First-principles data

[r²SCAN+rVV10] orthorhombic InAlP₂ (space group Pmn2₁, #31): shear modulus = 42 GPa, Young's modulus = 107 GPa
[r²SCAN's bands fitted to HSE06's (with spin-orbit coupling)] orthorhombic CuAuWTe₄ (space group I222, #23), temperature: 600, bands: hse06, doping: 19: band gap of the bands used, in HSE06 with spin-orbit coupling, negative for an overlap = 0.94 eV
[r2SCAN] orthorhombic Hf₂Zr₅NbN₈ (space group Immm, #71): density = 8.97 g/cm³, energy above competing phases = 55 meV/atom, cohesive energy = 7.21 eV/atom, states at Fermi level = 0.33 per eV per atom
[r²SCAN, from the optical spectrum] LiCu3S8 (space group R-3): plasma energy of the free electrons = 3.70 eV
[r2SCAN] orthorhombic PaOsGe (space group Pnma, #62): density = 14.62 g/cm³, energy above competing phases = 52 meV/atom, cohesive energy = 6.64 eV/atom, states at Fermi level = 0.61 per eV per atom
[r2SCAN] tetragonal Y₂Bi₂Te (space group P4/nmm, #129): volume = 30.9 Å³/atom
[r²SCANh] TiTa2W3RuOs2Sn (space group P4/nmm): net moment = 0.00 μB/atom
[r²SCAN+rVV10] cubic Tl₃TaTe₄ (space group I4̄3m, #217): net moment = 0.00 μB/atom